Simulation summary

formula; space group; case; functional; remark; result
cubic MnCo₂Al; Fm-3m; titanium on the manganese site, 1-in-8 replacement; r2SCAN; doubtful; substitution energy -1.06 eV
orthorhombic SrO₃(100); Aea2; 8.8 Å thick layer; PBEsol; -; ionization energy 4.03 eV
trigonal SrMgCu₂Si₂; P-3m1; silver on the magnesium site, 1-in-4 replacement; r2SCAN; -; substitution energy 0.97 eV
tetragonal NbPd(101); P4/mmm; 9.2 Å thick layer; r2SCAN; -; surface energy 2.12 J/m2
orthorhombic YB₂C; Pbam; -; HSE06; -; theoretical band gap 0.00 eV
tetragonal WIr₂Ga; P4/mmm; -; r2SCAN; -; volume 14.4 Å³/atom
monoclinic PbMnBr₄; P2/m; atomically thin sheet, 1-layer slab; HSE06+D3; -; net magnetic moment 0.83 μB/atom
trigonal Pt₇Ni₂(11-20); P-31m; 4.7 Å thick layer; PET-OMat-S (machine-learned potential); -; surface energy 1.78 J/m2
trigonal TiTaW; P3m1; -; r2SCAN; -; volume 16.8 Å³/atom
In4AsSb3; I-42m; -; MACE-MPA-0 (machine-learned potential); -; "elastic constant C44 25.89 GPa; Poisson's ratio (Hill average) 0.318; Vickers hardness (empirical estimate) 2.655 GPa; longitudinal speed of sound in a polycrystal 3.491 km/s; transverse speed of sound in a polycrystal 1.802 km/s; elastic Debye temperature 184.6 K"
TiIr2Ga; P4/mmm; -; r2SCAN; -; "lattice constant a 4.081 Å; lattice constant c 3.451 Å"
monoclinic Ga₂AlAs₃; Cc; -; LDA; -; "theoretical widest gap near the Fermi level 0.758 eV; theoretical gap between filled and empty levels 0.758 eV"
Sc4IrNi2; R-3m; neutral H interstitial, 28-atom cell; HSEsol; -; density of states within about 0.4 eV of the Fermi level 0.394 states/eV per atom
rhombohedral Nb₂Ti₃C₅; R-3m; neutral titanium monovacancy (site 1 of 2), supercell size: 40 atoms, reference: pure elements; HSE06; doubtful: it includes the strain energy of another functional's geometry; formation energy 8.36 eV
MoRuCoSi3; R3m; Mn substituting for Mo (4-fold site), 1 in 6; HSE06; -; substitution energy 1.72 eV
monoclinic ScHf₂Co₄Si₄; C2/m; niobium on the hafnium site, 1-in-6 replacement; HSE06; -; substitution energy 0.45 eV